{"formula": "amorphous SiO2 film surface with an areal OH density of 4.1/nm²", "case": "reaction O-H* + RuCp2 → O-Ru(C5H5)* + CpH (RuCp2 = bis(cyclopentadienyl)ruthenium), 1.45 nm² surface unit cell", "xc": "optB88-vdW//r²SCAN+rVV10", "remark": "r2SCAN+rVV10 missed its lab check on barriers; one patch of a glass that a learned potential made; the reference surface relaxed to a lower form; the slab has a lower form", "ETS relative to the separated reactants [eV]": 0.25}
{"formula": "amorphous form of In2O3", "case": "In atom (bonded to 5 O; to 6 O without the defect; 2.37 Å from the defect) at an O vacancy holding one H (charge +1; as H on metal; the missing O was bonded to 4 In; nearest metals In at 2.0 Å, In at 2.1 Å, In at 2.4 Å, In at 2.4 Å and In at 3.7 Å)", "xc": "HSE06 on r²SCAN geometries", "remark": "such values missed their lab check, which had only other elements; a learned potential made the glass", "¹¹⁵In C_Q [MHz]": -130}
{"formula": "aqueous conversion of [Sb(C6H4O2)(OH)(H2O)] (seesaw, singlet, ligand bound by 2 phenolic O) to [Sb(C6H4O2)(OH)(H2O)2] (square pyramidal, singlet, ligand bound by 2 phenolic O)", "case": "balanced by liquid water; ligand, in any protonation state: catecholate", "xc": "PBE0-D3(BJ)/SMD//B3LYP-D4 with no outer waters", "remark": "not checked against measurements", "standard ΔG at 25 °C [kJ/mol]": 9.5}
{"formula": "amorphous 1:3:2 indium-gallium-zinc oxide", "case": "In atom (bonded to 6 O; 3.89 Å from the defect) at an O vacancy (charge 0; the missing O was bonded to 1 Ga and 3 Zn; nearest metals Zn at 1.4 Å, Ga at 1.6 Å, Zn at 2.0 Å, Zn at 2.0 Å and Ga at 3.1 Å)", "xc": "LAK on r²SCAN geometries", "remark": "such values missed their lab check, which had only other elements; a learned potential made the glass; the sign means little, as η is near 1", "¹¹⁵In C_Q [MHz]": 249}
{"formula": "TS1 (SiF3-OSiF3 + HF, Si–O cleavage, SiO2 cluster model, aq.)", "case": "3 further explicit waters, etchant at 1 mol/L, associative path; at this point: Si-F forms and 2 H transfers", "xc": "B3LYP-D4/C-PCM", "Si–O distance to the leaving group [Å]": 1.607, "imaginary frequency magnitude [1/cm]": 164, "length of the forming Si–F bond [Å]": 2.391, "angle between the forming bond and the leaving-group bond [°]": 78}
{"formula": "N on O's site in amorphous In-Ga oxide (In:Ga = 3:1)", "xc": "DD-PBE0", "remark": "a learned potential made the glass; not checked against measurements, and a related check on crystals missed", "standard deviation σ of the site-resolved reaction energies for filling oxygen vacancies of charge +2 from ½N2 to give defects of charge -1 with the Fermi level at the bottom of the conduction band [eV]": 0.69}
{"formula": "Ru(CO)4 adsorbed on Ru/Si-terminated CsCl-type RuSi(110) precovered with 10.3 H per nm²", "case": "0.97 nm² surface supercell", "xc": "rev-vdW-DF2", "remark": "the layer rearranges into a higher form than its reference, and a lower one may exist; it may split as it lands", "net Bader charge of the adsorbate [e]": -0.52, "Δφ on adsorption [eV]": 0.24, "highest harmonic vibrational frequency of the adsorbate [1/cm]": 2025}
{"formula": "the gas-phase dissociative ionization e⁻ + Rh(allyl)(CO) → Rh(CO)⁺ + allyl + 2 e⁻", "xc": "CCSD(T)//ωB97X-D3(BJ)", "remark": "not checked against measurements; a large triples correction", "0 K thermochemical threshold energy [eV]": 10.92}
{"formula": "(2×1) phase of H-covered Ge(001)", "case": "reaction PH3(g) + H* → PH2* + H2(g) (exchange with a surface group; the two bonds swap partners) at a surface Sn atom next to Ge, surface cell area 2.56 nm²", "xc": "transition-state theory on r²SCAN+rVV10", "remark": "not checked against measurements", "log10(rate/s⁻¹) per free site from the gas at 1 Torr, 300 °C": -9.9, "log10(rate/s⁻¹) per free site from the gas at 1 Torr, 400 °C": -7.9, "log10(rate/s⁻¹) per free site from the gas at 1 Torr, 500 °C": -6.4, "log10 of the rate constant in s⁻¹ from the adsorbed state at 300 °C": -2.2}
{"formula": "underdense amorphous InGaZnO4 of density 4.75 g/cm³", "case": "O atom (bonded to 1 In, 1 Ga and 1 Zn at 1.81 to 2.10 Å), sample 3, generated by quenching, no defect introduced", "xc": "r2SCAN meta-GGA", "remark": "such values missed their lab check; a learned potential made the glass", "¹⁷O C_Q [MHz]": 4.40, "quadrupolar asymmetry": 0.32}
{"formula": "dissociation of SiIOC(CH3)(CHC(CH3)(O))* into acac* and SiI* on Si-terminated CoSi2(111)", "case": "acac: acetylacetonate", "xc": "rev-vdW-DF2", "oxygen-silicon distance in the activated complex (bond being broken) [Å]": 2.68, "absolute value of the transition-state imaginary frequency, frozen slab [1/cm]": 82, "net Bader charge of the adsorbate at the transition state [e]": -1.57, "ZPE difference between transition state and initial state [eV]": -0.04}
{"formula": "ClF3 adsorbed on bare rutile SnO2(110)", "case": "coverage 0.78 per nm², reacted: split into FCl (on O) and 2 × F (on Sn), 2 Cl-F bonds opened", "xc": "ωB97M-V//r²SCAN+rVV10", "remark": "not checked against measurements; depends on the slab's thickness; other products may be lower", "reactive adsorption energy from the gas (negative if exothermic) [eV]": -4.57}